An As atom (bonded to 1 Al at 2.47 Å, 1 Ga at 2.53 Å, 1 As at 2.54 Å and 1 In at 2.73 Å; 2.5 Å from the defect's centre; 1.3 Å into the In0.5Ga0.5As from the interface) at an As dangling bond (backed by one Al, one Ga and one In) (charge +1; 1.1 Å into the In0.5Ga0.5As from the interface) in a stack of Al₂O₃/As-terminated In₀.₅Ga₀.₅As(001) was studied in HSE06 ΔSCF (remark: atoms' shifts narrowly missed their lab check; one small model of the interface; the alloy is an ordered stand-in), where its defect-induced shift in the As 3d binding energy of the same atom equals 1.16 eV. Rhᵢ in zinc blende GaAs [F4̄3m] (charge -1, atom: As with 4 Ga at 2.40 to 2.55 Å and 1 Rh at 2.47 Å, 2.5 Å from the defect) was studied in HSE06 ΔSCF on r2SCAN geometries (remark: such values missed their lab check; one k-point can split like atoms by about 0.3 eV), where its EB(As 3d) − EB(As 3d, perfect crystal) equals -0.60 eV.